Computed values

compound & space group & case & functional & remark & formation energy relative to that of off-center Cl on Ti's site [eV] \\
\hline
TiSi$_{2}$ & Fddd, No. 70 & Cl on Si's site near Si on Ti's site, with a the shortest axis and c the longest & DFT-r2SCAN & not checked against measurements & -0.60 \\
Al$_{3}$Ti & I4/mmm, No. 139 & Cl on Al's site near Al on Ti's site, D022 structure & RPBE & not checked against measurements & -0.02 \\